- MgP4Si2Zn (I-4): AFQMC cohesion energy 3.752 eV atom⁻¹
- beta-magnesium diphosphate (C2/m): HSE06+BSE E_b (lowest direct exciton) 1.076 eV, spectral position of the lowest-energy bright exciton 6.676 eV, refractive index at 589 nm including excitonic effects 1.685 [expt.: Mg2P2O7 (monoclinic, P21/c): refractive index 1.604 (at 589 nm, anisotropic crystal)]